Calculated properties

| compound | space group | method | enthalpy of formation [eV/atom] | experiment |
|---|---|---|---|---|
| hexagonal strontia | P6<sub>3</sub>/mmc, no. 194 | r2SCAN | -2.88 | SrO (Fm-3m): formation enthalpy -590.4 kJ/mol (298 K) |
| Sc8FeRu3Cd4 | Pm-3m | r2SCAN | -0.40 | - |
| hexagonal calcium zirconium oxide (CaZrO<sub>2</sub>) | P6<sub>3</sub>/mmc, no. 194 | r2SCAN | -2.97 | - |
| tetragonal ordered Cs<sub>2</sub>Te<sub>0.25</sub>Se<sub>0.75</sub> | I4/mmm, no. 139 | r2SCAN | -1.27 | - |
| Na2BaMgI6 | Pc | r2SCAN | -1.56 | - |
| tetragonal As<sub>2</sub>CaSe<sub>4</sub> | P4<sub>1</sub>2<sub>1</sub>2, no. 92 | r2SCAN | -0.68 | - |
| orthorhombic Bi<sub>2</sub>CaO<sub>6</sub>Si | Cmc2<sub>1</sub>, no. 36 | r²SCAN+rVV10 | -2.33 | - |
| triclinic yttrium indium hafnium telluride (YInHfTe<sub>5</sub>) | P-1, no. 2 | r²SCAN+rVV10 | -0.97 | - |
| orthorhombic C<sub>2</sub>Sr<sub>5</sub>Te | Pmm2, no. 25 | r2SCAN | -0.53 | - |
| triclinic scandium magnesium tungsten silicide (ScMg<sub>3</sub>W<sub>6</sub>Si<sub>8</sub>) | P1, no. 1 | PBEsol | -0.30 | - |
| triclinic yttrium bismuth oxide (Y<sub>3</sub>BiO<sub>6</sub>) | P1, no. 1 | r²SCAN+rVV10 | -3.26 | - |
| rhombohedral lead tantalum oxide (PbTa<sub>4</sub>O<sub>11</sub>) | R32, no. 155 | r²SCANh | -2.92 | - |